DFT results

[r2SCAN+rVV10] Ga2Ge2SeS [R3m]: bulk modulus = 40 GPa
[r²SCAN] Bi2P3N7 [#113]: density = 6.93 g cm⁻³, cohesive energy per atom = 4.24 eV atom⁻¹
[r²SCAN] intermetallic Ca6Pd16Al7 [#225]: magnetic moment = 0.00 Bohr magnetons per atom
[r²SCAN] NaLa12Sn2VO24 [#148]: E_form = -3.26 eV atom⁻¹
[r2SCAN+U] Ce2O(PO4)2 [Cmce]: calculated VBM–CBM gap = 2.12 eV
[r2SCAN+rVV10] MgAl2Te3Se [Aem2], (111) surface: surface energy γ = 0.47 J/m²
[r2SCAN+rVV10] Ag2CdSn3Se2S6 [#166], neutral v_{Ag} defect: vacancy-induced change in total magnetic moment = 0.00 Bohr magnetons
[HSE06+D3] wurtzite CdS [#186]: magnetic moment = 0.00 Bohr magnetons per atom